niobium dioxide [C2/m] was studied in GGA-PBEsol, where its formation energy per atom equals -2.6 eV per atom. In experiments on Nb2O4 (I41/a), the formation enthalpy is -387.8 kcal/mol (298 K).

GaInP2 [P3m1] was studied in revTPSS, where its formation energy per atom equals -0.2 eV per atom.

Within GGA-PBE, Bi2PbS2Te2 [I-4m2] is found to have a formation energy per atom of -0.1 eV per atom.

Within PET-OMat-S (machine-learned potential), Ni2Pt5CoFe2 [P4mm] is found to have a formation energy per atom of -0.2 eV per atom.